An O atom (bonded to 3 Ga at 1.90 to 2.00 Å) in Ga2O3 in the amorphous phase (defect-free, quenched sample 1) was studied in r2SCAN meta-GGA (remark: such values missed their lab check; a learned potential made the glass), where its ¹⁷O QCC (C_Q) equals 5.54 MHz and its quadrupole asymmetry parameter η equals 0.75.

germanium (space group Fd-3m) substitutionally doped with tin to 8.1×10²⁰ atoms/cm³ (1.85 atomic percent) (periodic array of neutral dopants, at the undoped r2SCAN lattice, no spin-orbit coupling, conduction band edge taken at L) was studied in TASK on r2SCAN geometries (remark: not checked against measurements), where its height of the zone-center valley above the bottom of the conduction band in the pure host equals -0.077 eV, its doping-induced shift of the Γ valley relative to the conduction band edge equals -0.011 eV, its position of the conduction band's Δ minimum (k = 0.81 ΓX) with respect to E_c before doping equals 0.439 eV and its Δ(E_valley − E_c), doped minus undoped, for the CB valley at 0.81 of Γ→X equals -0.026 eV.

Within transition-state theory on r2SCAN+rVV10 (no better than guessing on published processes), the initial uptake of bis(ethylcyclopentadienyl)ruthenium with no inhibitor on TiN(111), with a full layer of O in the places of the next N, and H on one O in three versus methylated amorphous SiO2 (a model of SiOCH), with 2.8 Si-CH3 and 1.4 OH per nm² (precursor at 10 Pa) (remark: this method missed its lab check on sticking probabilities; first steps on ideal surfaces, not a film's selectivity; one patch of a glass that a learned potential made; the limits are for a further step that takes 1 s or no time; the slab may have a lower form; this approach missed its lab check on selectivity; uptake on SiOCH may be too high; uptake on oxidised TiN is rough) is found to have a lower limit of log10 of the uptake rate on oxidised TiN over that on SiOCH at 150 °C of 2.2 and an upper end of the estimated range of log10 of the oxidized TiN to SiOCH uptake rate ratio at 150 °C of 22.8.

Within optB88-vdW//rev-vdW-DF2, the reaction SiH2F* → SiH2* + F* on Si-terminated NbSi2(10-12) (remark: not checked against measurements) is found to have a ΔE of reaction with adsorbates at infinite separation of 0.00 eV.

Within rev-vdW-DF2, SiHF adsorbed on Si-terminated tetragonal WSi2(112) (remark: this method missed its lab check; the surface itself rearranges) is found to have a formation energy E_f with respect to gaseous HF, SiH4 and H2 of -1.74 eV.

Within r2SCAN with HSE06 band edges, an erbium-for-zinc substitution (Er_Zn) in Zn2SnO4 (P4_122, tetragonal) (on the 4c site with 4 O neighbours at a mean 1.99 Å, with the pure elements as reservoirs) (remark: the guest's 4f shell is frozen; not checked against measurements) is found to have a defect formation energy at mid-gap of -5.45 eV and an equilibrium charge state for a mid-gap Fermi level of 1 e.

the aqueous cleavage of the Ga-Sb bond of GaCl2(H2O)-SbH2 (a cluster model of GaSb) by water (3 further explicit waters, in pure water, hydrolysis) was studied in ωB97M-V/SMD//B3LYP-D4 (remark: this method missed its lab check; the metal has fewer neighbors than in many solids, so may react far more easily than its film; the metal may hold too few waters; ωB97M-V's barriers on metals are below measured ones), where its overall free-energy barrier ΔG‡ (25 °C, largest climb from the reactants or any earlier minimum) equals 96.2 kJ mol⁻¹ and its log10 of the reaction rate per bond in 1/s from the Eyring equation for pure water at 25 °C equals -4.1.

Within DFT (PBEsol), polar Pca2₁ HfO2 containing Ca on 6.25% of cation sites together with compensating O-site vacancies on 3.12% of O sites ((001) film at 0% biaxial strain, one quasi-random Hf30Ca2O62 cell, single domain, axis 1 the long one and 3 along the polarization as counted from fluorite) (remark: not checked against measurements) is found to have an elastic stiffness constant C44 of 83 GPa, an elastic stiffness constant C55 of 76 GPa and an elastic stiffness constant C66 of 109 GPa.

Within r2SCAN+rVV10//rev-vdW-DF2, Al(N(CH3)2)3Cl adsorbed on Al-terminated θ-CuAl2(001) (remark: the same calculation in rev-vdW-DF2 missed its lab check) is found to have a formation energy relative to Al(s), CH4(g), NH3(g), HCl(g) and H2(g) of 0.76 eV.

The reaction Ru(CO)3(tmm·H)* + H2 → RuH(CO)3* + tmm·H2 on amorphous SiO2 with 4.1 OH per nm², carrying the product of O-H* + Ru(tmm)(CO)3 → O-Ru(CO)3(tmm·H)* (1.45 nm² cell, gas at 10 Pa) was studied in transition-state theory on HSE06-D3(BJ)//r2SCAN+rVV10 (remark: not checked against measurements; one patch of a glass that a learned potential made; the slab has a lower form), where its log10 of the net rate per site in s⁻¹ at 150 °C, for this reaction in the absence of competing ones equals -8.6, its log10 of the net rate per site in s⁻¹ at 250 °C, for this reaction in the absence of competing ones equals -6.3, its log10 of the net rate per site in s⁻¹ at 350 °C, for this reaction in the absence of competing ones equals -4.7 and its log10 of the net rate per site in s⁻¹ at 450 °C, for this reaction in the absence of competing ones equals -3.5.

An O atom (bonded to 3 In at 2.03 to 2.15 Å) in amorphous indium gallium zinc oxide with an atomic ratio of In:Ga:Zn = 3:1:1 (defect-free, quenched sample 4) was studied in r2SCAN meta-GGA (remark: such values missed their lab check; a learned potential made the glass), where its ¹⁷O QCC (C_Q) equals 5.39 MHz and its quadrupole asymmetry parameter η equals 0.54.

Nb2AlC MAX phase was studied in r2SCAN with spin–orbit coupling (remark: not checked against measurements), where its squared Drude plasma frequency (ħω_p)² along a equals 30.8 eV² and its ħ²ω_p² (Drude, E ∥ c) equals 5.79 eV².

The reaction [C4H9O3P]H* + Hf(OtBu)4 → [C4H9O3P]Hf(OtBu)3* + tBuOH (Hf(OtBu)4 = tetrakis(tert-butoxo)hafnium) at a full inhibitor layer of butylphosphonic acid (bound by BuPO3H2 + OH* → PC4H10O3* + H2O; 3.3 per nm²), less one molecule per cell, on amorphous HfO2 surface with an OH density of 6.7 nm⁻² (1.19 nm² cell) was studied in ωB97M-V//r2SCAN+rVV10 (remark: not checked against measurements; one patch of a glass that a learned potential made; other bonds change too), where its reaction energy with the products still adsorbed, referenced to the separated reactants equals -1.44 eV and its reaction energy between isolated reactants and isolated products equals -0.55 eV.

Within r2SCAN ΔSCF, an O atom (of a hydroxyl; neighbours Ga at 1.96 Å (which has 5 O), In at 2.15 Å (6 O); H at 0.995 Å; 1.0 Å from the defect) at interstitial H (charge +1; as a hydroxyl; nearest metals Ga at 2.4 Å, Ga at 2.5 Å, In at 2.5 Å, Ga at 2.8 Å and Ga at 2.9 Å) in non-crystalline In-Ga oxide of metal composition In:Ga = 1:5 (remark: a learned potential made the glass; without the cell's charged background, about 0.2 eV higher per unit of positive charge) is found to have an O 1s BE shift vs. mean O BE of the defect-free film of 1.38 eV.

Within r2SCAN+rVV10, ilmenite-type CaHfO3 (stress-free, space group R-3) (remark: not checked against measurements; the ilmenite-type cell's phonons weren't tested) is found to have a mean distance between calcium and its coordinating neighbours of 2.354 angstrom, an ECoN(Ca) of 5.9, a mean distance between hafnium and its coordinating neighbours of 2.087 angstrom and an ECoN(Hf) of 5.8.

The (110) antiphase boundary in BN (F-43m, cubic) (after sliding sideways from the ideal structure) was studied in r2SCAN meta-GGA (remark: not checked against measurements), where its planar fault energy equals 6168 mJ/m².

Within ωB97M-V//r2SCAN+rVV10, the reaction Zn* + 2 F* + CH4(g) → ZnF(CH3)(g) + HF(g) at the added Zn atom (originally bonded to 5 F) on ZnF2(110) slab with one more ZnF2 unit (1.65 nm² cell) (remark: r2SCAN+rVV10 missed its lab check on which materials etch) is found to have an overall energy of reaction per atom etched of 2.99 eV.

Within optB86b-vdW on r2SCAN geometries, zinc diffusing by the vacancy mechanism in NiAl (Pm-3m, cubic) (on Al's site, paired with a vacancy of Al) (remark: the same calculation in r2SCAN missed its lab check; an upper bound) is found to have an activation energy of diffusion at a fixed vacancy concentration of 1.80 eV.

the ionizing electron–CH2CN collision producing CN + CH2⁺ + 2e in the gas phase (parent molecule: cyanomethyl radical) was studied in PBE0-D3(BJ)//ωB97X-D3(BJ) (remark: not checked against measurements), where its thermochemical threshold at 0 K equals 16.61 eV.

the H-elimination step cyclo[CH2CH2CH2CH2CH2CH2]* → cyclo[CH2CH2CH2CH2CH2CH]* + H* on an Mo(321) slab was studied in harmonic transition-state theory on RPBE//rev-vdW-DF2, where its log10 of the backward rate constant in site⁻¹ s⁻¹ at 300 °C and unit coverages equals 0.2 and its log10 of the reaction probability per gas-surface collision at 300 °C equals -10.8.

Within r2SCAN (VASP), Sb on Ga's site at the antiphase boundary on (110) in GaSb (F-43m) (charge 0) is found to have a relaxation volume Ω_rel in the bulk-like region distant from the fault of 22.0 Å³.

A Si atom (in H7NSi3; bonded to 2 H and N, and to Co of the surface; one of 2 alike) of reacted trisilylamine (split into H7NSi3 (on Co and Si), H (on Co) and H (on Co and Si)) on clean CoSi2(111) surface with Si–Co–Si trilayer termination (coverage 0.91 per nm²) was studied in PBEsol ΔSCF on r2SCAN+rVV10 geometries (remark: not checked against measurements; other products may be lower), where its Si 2p3/2 core-level shift (CLS) referenced to Si coordinated by 3 H and N in gas-phase SiH3(NSi2H6), aligned to the vacuum level by adding the adsorbate-free surface's work function equals -1.52 eV.

Within ωB97M-V//PBE0-D3(BJ), the gas-phase reaction Zr(OH)(OMe)3 → Zr(OH)(OMe)2 + OMe (remark: not checked against measurements) is found to have an enthalpy of bond dissociation at 298 K of 465.2 kJ mol⁻¹, a ΔG_r at 298 K and 1 bar of 416 kJ mol⁻¹, a ΔG_r at 500 K and 1 bar of 377 kJ mol⁻¹ and a ΔG_r at 700 K and 1 bar of 338 kJ mol⁻¹.

A Ga atom (neighbours O at 1.82, 1.84, 1.86 and 1.89 Å; nearest metal Zn at 2.87 Å; 2.94 Å from the defect) at interstitial H (charge +1; as a hydroxyl; nearest metals Ga at 2.4 Å, Ga at 2.7 Å, In at 2.7 Å, Zn at 2.8 Å and Ga at 2.9 Å) in amorphous In-Ga-Zn oxide (In:Ga:Zn = 2:3:1) was studied in r2SCAN meta-GGA (remark: such values missed their lab check; a learned potential made the glass), where its C_Q(⁷¹Ga) equals 18.1 MHz and its quadrupole asymmetry parameter η equals 0.77.

gaseous AsEt was studied in PBE0-D3(BJ), where its total dipole moment equals 1.25 D, its ε_HOMO equals -6.29 eV, its theoretical HOMO–LUMO gap equals 3.92 eV, its E_ZPE equals 169.7 kJ mol⁻¹, its standard entropy S° at 298 K equals 298 J/(mol K) and its harmonic vibrational frequency of the most intense IR band equals 3042 1/cm.

Within r2SCAN+rVV10, BiAlO3 perovskite (stress-free, space group R3c) (remark: not checked against measurements) is found to have a mean distance between bismuth and its coordinating neighbours of 2.425 angstrom, a minimum Bi bond distance d_min of 2.309 angstrom, an ECoN(Bi) of 6.7, a largest deviation of Bi from its ideal lattice site of 0.46 angstrom, a mean distance between aluminum and its coordinating neighbours of 1.911 angstrom and a minimum Al bond distance d_min of 1.871 angstrom.

Within LAK on r2SCAN geometries, an O atom (bonded to 1 In, 1 Ga and 2 Zn; 3.05 Å from the defect) at interstitial H (charge -1; as H on metal; nearest metals Zn at 1.6 Å, In at 1.9 Å, Zn at 2.6 Å, Ga at 3.0 Å and In at 3.3 Å) in InGaZnO4 in the amorphous phase (remark: such values missed their lab check; a learned potential made the glass; usually not the lowest form at this charge) is found to have a ¹⁷O QCC (C_Q) of -1.19 MHz.

thermally driven ALD of Al3Ti on (110)-oriented, Al-terminated Al3Ti with the pulse sequence TiCl4 → AlH3(N(CH3)3) (doses: 10 Pa for 2 s then 100 Pa for 10 s, with 5 s purges) was studied in a mean-field microkinetic model on RPBE//rev-vdW-DF2 (worse than guessing on published processes) (remark: this model missed its lab check; some by-products' volatility is assumed; saturation is unsure, as dense layers rebuild the surface; the cycles deposit an excess of the co-reactant's metal; the co-reactant alone keeps depositing its own metal), where its net Al atom uptake per ALD cycle at 100 °C equals 320000 atoms/nm² and its net Ti atom uptake per ALD cycle at 100 °C equals 0.12 atoms/nm².

NEt3 adsorbed on Ru(0001), with a full layer of H in fcc hollows (coverage 0.99 per nm², intact) was studied in vdW-DF2 (remark: not checked against measurements; at best metastable, as a reacted form is lower in r2SCAN+rVV10), where its energy of adsorption, negative when adsorption is favorable equals -0.51 eV.

A Ga atom (bonded to 4 O; to 5 O without the defect; 2.40 Å from the defect) at an O vacancy holding one H (charge -1; as H on metal; the missing O was bonded to 2 Ga and 1 Zn; nearest metals Ga at 1.8 Å, Zn at 2.0 Å, Ga at 2.4 Å, Zn at 2.5 Å and Zn at 3.1 Å) in amorphous In-Ga-Zn oxide (In:Ga:Zn = 1:3:6) was studied in LAK on r2SCAN geometries (remark: such values missed their lab check; a learned potential made the glass; it may ionize in a larger cell; metals trap two of the electrons, and in HSE06 such forms are almost never as stable as charge +1), where its C_Q(⁷¹Ga) equals 24.7 MHz.

one Nb atom on free-standing graphene with a single C vacancy whose 3 rim atoms are replaced by N (at the transition state for passing through) was studied in r2SCAN+rVV10 (remark: the saddle is unconfirmed), where its vertical distance from the sheet midplane equals 1.00 angstrom, its Bader charge on the Nb atom equals 1.70 e, its Hirshfeld moment on Nb equals 1.12 μB, its total magnetic moment equals 0.05 μB, its minimum Nb–N distance equals 1.88 angstrom and its minimum Nb–C distance equals 2.33 angstrom.

An O atom (bonded to 1 In, 1 Ga and 1 Zn at 1.83 to 2.13 Å) in amorphous In-Ga-Zn oxide (In:Ga:Zn = 2:1:2) (defect-free, quenched sample 2) was studied in r2SCAN meta-GGA (remark: such values missed their lab check; a learned potential made the glass), where its ¹⁷O QCC (C_Q) equals 4.91 MHz and its quadrupole asymmetry parameter η equals 0.51.